Computed values

We ran r2SCAN on neutral antisite vanadium on the Ge sublattice in V6AlGe in Pm-3, No. 200 (32-atom cell) and found that its electronic DOS in a window of about ±0.4 eV centered on the Fermi energy is 1.177 states/eV per atom, its spin polarization near EF is -8.64 %, its total spin magnetic moment of the cell is 7.186 Bohr magnetons and its largest atomic spin magnetic moment is 0.388 Bohr magnetons. We ran r²SCAN+rVV10 on Ge substituting for Sn (site 1 of 2) in MoReSn2S8 in P1 (1 in 6) and found that its electronic DOS in a window of about ±0.4 eV centered on the Fermi energy is 0.276 states/eV per atom. When BaY2S3 in P-3m1 is calculated with HSE06, the electronic DOS in a window of about ±0.4 eV centered on the Fermi energy is 0.342 states/eV per atom. We ran HSE06 on a neutral Rh-on-As antisite in Rh2Ni2AsP in P4mm (24-atom cell) (remark: doubtful: the average over energy may be far from the value at the Fermi level itself, and can even change the other way) and found that its electronic DOS in a window of about ±0.4 eV centered on the Fermi energy is 0.207 states/eV per atom. When SrCa2Ga2 in P4/mbm, No. 127 is calculated with MS1 (remark: doubtful), the electronic DOS in a window of about ±0.4 eV centered on the Fermi energy is 0.725 states/eV per atom. When Sc incorporated on the Hf sublattice (ScHf) in HfTe2 in P63mc, No. 186 (1 in 8) is calculated with mBEEF, the electronic DOS in a window of about ±0.4 eV centered on the Fermi energy is 0.203 states/eV per atom. We ran AM05 on Y2PTe in R3m and found that its electronic DOS in a window of about ±0.4 eV centered on the Fermi energy is 0.437 states/eV per atom. When Cl incorporated on the O sublattice (ClO) (site 2 of 4) in SrCaRu2O6 in Amm2, No. 38 (1 in 18) is calculated with r²SCAN+rVV10, the electronic DOS in a window of about ±0.4 eV centered on the Fermi energy is 0.629 states/eV per atom. When Pt incorporated on the Pd sublattice (PtPd) in PdCu6Zn in P-6m2, No. 187 (1 in 6) is calculated with HSE06, the electronic DOS in a window of about ±0.4 eV centered on the Fermi energy is 0.245 states/eV per atom. When La2Au3GaAl4 in C222, No. 21 is calculated with r²SCAN+SOC, the electronic DOS in a window of about ±0.4 eV centered on the Fermi energy is 0.416 states/eV per atom. We ran TM on TiRu3RhAl3 in P4mm, No. 99 and found that its electronic DOS in a window of about ±0.4 eV centered on the Fermi energy is 0.536 states/eV per atom. When B incorporated on the O sublattice (BO) in La2BiO2 in I4/mmm, No. 139 (1 in 10) is calculated with LDA, the electronic DOS in a window of about ±0.4 eV centered on the Fermi energy is 0.225 states/eV per atom. When Fe incorporated on the Co sublattice (FeCo) in Y5Co2Pt in Fmmm, No. 69 (1 in 8) is calculated with PBEsol, the electronic DOS in a window of about ±0.4 eV centered on the Fermi energy is 0.925 states/eV per atom. We ran r2SCAN on Mn incorporated on the W sublattice (MnW) (site 3 of 3) in TaW6 in I4/mmm, No. 139 (1 in 30) and found that its electronic DOS in a window of about ±0.4 eV centered on the Fermi energy is 0.406 states/eV per atom, its spin polarization near EF is 11.02 %, its total spin magnetic moment of the cell is 2.644 Bohr magnetons and its largest atomic spin magnetic moment is 3.156 Bohr magnetons. When a neutral Rh vacancy (site 3 of 5) in Rh14CuAl in P4/mmm (32-atom cell) is calculated with HSE06, the electronic DOS in a window of about ±0.4 eV centered on the Fermi energy is 0.847 states/eV per atom. We ran HSE06 on Sn substituting for Ga in Nb2GaC MAX phase in P63/mmc (1 in 8) and found that its electronic DOS in a window of about ±0.4 eV centered on the Fermi energy is 0.319 states/eV per atom.